crystal  system  method  remark  result
splitting of surface-bound Ta(CH$_3$O)$_2$N into surface-bound Ta(CH$_3$O)N and CH$_3$O on the nitrogen-terminated (10$\bar{1}$1) face of the epsilon phase of TaN  -  RPBE//rev-vdW-DF2  an earlier saddle may be higher  activation barrier from the adsorbed reactant 0.89 eV
decomposition of surface-bound Ta(CO) to Ta* and CO* on Si-terminated TaSi$_2$ (10$\bar{1}$2)  -  r2SCAN+rVV10//rev-vdW-DF2  the same calculation in rev-vdW-DF2 missed its lab check; the surface itself rearranges  activation barrier from the adsorbed reactant 1.42 eV
the reaction Ru(Me-amd)(CO)* → Ru(Me-amd)* + CO* on Al-terminated RuAl(100)  Me-amd: N,N'-dimethylacetamidinate  rev-vdW-DF2  this method missed its lab check  activation barrier from the adsorbed reactant 2.32 eV
the reaction CNH* → CN* + H* on W(110)  -  r2SCAN+rVV10//rev-vdW-DF2  the same calculation in rev-vdW-DF2 missed its lab check  activation barrier from the adsorbed reactant 1.06 eV
reaction C2H4* → 2 CH2* on Al-terminated θ-CuAl2(001)  -  rev-vdW-DF2  this method missed its lab check; the surface itself rearranges  activation barrier from the adsorbed reactant 1.71 eV; energy of the transition state relative to the gas-phase reactant 0.52 eV
reaction PhEt* → cyclo[C(CHCH3)CHCHCHCHCH]* + H* on Ru(0001)  PhEt: ethylbenzene  r2SCAN+rVV10//rev-vdW-DF2  the same calculation in rev-vdW-DF2 missed its lab check  activation barrier from the adsorbed reactant 0.13 eV; energy of the transition state relative to the gas-phase reactant -2.91 eV
the reaction HI* → H* + I* on Al/Ni-terminated NiAl(110) precovered with 4.3 I per nm²  0.94 nm² cell  optB88-vdW//rev-vdW-DF2  the same calculation in rev-vdW-DF2 missed its lab check on clean surfaces' barriers; the top lies below the separated reactants or products  activation barrier from the adsorbed reactant -0.06 eV; reverse activation barrier from the separately adsorbed products 1.00 eV
dissociation of adsorbed SiH$_2$F into adsorbed SiH$_2$ and F on Rh(211)  -  r2SCAN+rVV10//rev-vdW-DF2  the same calculation in rev-vdW-DF2 missed its lab check; a bond is so stretched that an adsorbate may be little more than its pieces; only an estimate, as no saddle converged; the slab's lower magnetic state isn't used  activation barrier from the adsorbed reactant 1.21 eV
reaction MoCp(CO)2(NO)* → MoCp(CO)2* + NO* on Mo(110) precovered with 1.1 (Cp) per nm²  simulation cell of 1.75 nm² in the surface plane  optB88-vdW//rev-vdW-DF2  the same calculation in rev-vdW-DF2 missed its lab check on clean surfaces' barriers; it may split as it lands; only an estimate, as no saddle converged  activation barrier from the adsorbed reactant 0.56 eV
dissociation of adsorbed CH$_2$C(O)N into adsorbed CH$_2$CN and O on Cu(111)  -  r2SCAN+rVV10//rev-vdW-DF2  the same calculation in rev-vdW-DF2 missed its lab check  activation barrier from the adsorbed reactant 0.87 eV
I abstraction from adsorbed SiI$_3$OC(CH$_3$)(CHC(CH$_3$)(O)), giving SiI$_2$OC(CH$_3$)(CHC(CH$_3$)(O))* + I*, on Co/Si-terminated CoSi(100)  -  rev-vdW-DF2  this method missed its lab check; a lower, chelated state may have been missed  activation barrier from the adsorbed reactant 0.25 eV
bond scission in CH$_3$O* yielding CH$_3$* + O* on hexagonal MoSi$_2$(10$\bar{1}$1) terminated by Si atoms  -  optB88-vdW//rev-vdW-DF2  the same calculation in rev-vdW-DF2 missed its lab check  activation barrier from the adsorbed reactant 1.68 eV
CF* → C* + F* on Ir(211)  -  optB88-vdW//rev-vdW-DF2  the same calculation in rev-vdW-DF2 missed its lab check  activation barrier from the adsorbed reactant 1.07 eV
scission of chemisorbed SiFI into adsorbed SiF and adsorbed I on CsCl-type RuSi(110) with Ru/Si termination  -  RPBE//rev-vdW-DF2  -  activation barrier from the adsorbed reactant 0.14 eV
the reaction CHCN* → CH* + CN* on N/Ti-terminated TiN(100)  -  rev-vdW-DF2  this method missed its lab check  activation barrier from the adsorbed reactant 2.09 eV
reaction Ni(CH2CHCH2)(Cp)* → Ni(cyclo[CCHCHCHCH])(CH2CHCH2)* + H* on Si-terminated NiSi2(111) precovered with 5.2 I per nm²  simulation cell of 1.15 nm² in the surface plane  r2SCAN+rVV10//rev-vdW-DF2  the same calculation in rev-vdW-DF2 missed its lab check on clean surfaces' barriers; the surface itself rearranges; DFT didn't follow the whole path  activation barrier from the adsorbed reactant 2.23 eV; energy of the transition state relative to the gas-phase reactant 1.09 eV
breakup of surface-bound SiClOCH(CH$_3$)$_2$ into surface-bound SiOCH(CH$_3$)$_2$ and Cl fragments on (021)-oriented, Si-terminated C49 TiSi$_2$ (crystal axes chosen so that a < c < b)  -  r2SCAN+rVV10//rev-vdW-DF2  the same calculation in rev-vdW-DF2 missed its lab check; the surface itself rearranges; the barrier may be too low, as DFT didn't follow the whole path  activation barrier from the adsorbed reactant 0.34 eV
dissociation step *Sc(C$_2$H$_4$)Br$_2$ → *ScBr$_2$ + *C$_2$H$_4$ on the (111) facet of Al$_3$Sc terminated by both Al and Sc  -  rev-vdW-DF2  this method missed its lab check  activation barrier from the adsorbed reactant 0.49 eV
splitting of surface-bound BC into surface-bound B and C atoms on (110)-oriented, Al-terminated Al$_3$Ti  -  optB88-vdW//rev-vdW-DF2  the same calculation in rev-vdW-DF2 missed its lab check; the saddle has no imaginary mode on a rigid slab; the surface itself rearranges  activation barrier from the adsorbed reactant 1.87 eV
reaction Ir(EtCp)(cod)* → Ir(cyclo[C(CHCH3)CHCHCHCH])(cod)* + H* on Al/Ir-terminated IrAl(110)  cod: 1,5-cyclooctadiene  rev-vdW-DF2  this method missed its lab check  activation barrier from the adsorbed reactant 0.72 eV; energy of the transition state relative to the gas-phase reactant -0.26 eV
surface reaction SiCl$_2$N(C(CH$_3$)(NCH(CH$_3$)$_2$))(CH(CH$_3$)$_2$)(ads) → iPr-AMD(ads) + SiCl$_2$(ads) on δ-Ni$_2$Si(100) with Ni termination (lattice parameters b < a < c)  iPr-amd: N,N'-diisopropylacetamidinate  rev-vdW-DF2  this method missed its lab check  activation barrier from the adsorbed reactant 0.46 eV
reaction Zr(CH3)Cp2* → Zr(CH3)(Cp)* + (Cp)* on Si-terminated ZrSi2(021) (axes c < a < b)  -  rev-vdW-DF2  this method missed its lab check; DFT didn't follow the whole path; further bonds break past the saddle  activation barrier from the adsorbed reactant 0.78 eV
elementary step CHC* → C2* + H* at the Co/Si-terminated (110) surface of CoSi$_2$  -  r2SCAN+rVV10//rev-vdW-DF2  the same calculation in rev-vdW-DF2 missed its lab check  activation barrier from the adsorbed reactant 1.40 eV
the reaction SiHCl* → SiH* + Cl* on Si-terminated MnP-type RhSi(011) (axes b < a < c)  -  rev-vdW-DF2  this method missed its lab check  activation barrier from the adsorbed reactant 0.31 eV